Simulation summary

Compound  Symmetry  Case  Theory  Phonon thermal conductivity in the a direction inside one 100 nm grain [W/(m·K)]  κL along b in a single 100 nm grain [W/(m·K)]  Lattice thermal conductivity along the c axis within a single 100 nm grain [W/(m·K)]
sodium calcium ruthenium oxide NaCa3RuO6  R-3c  absolute temperature 300 K  DFT (r2SCAN)  3.4  3.4  4.3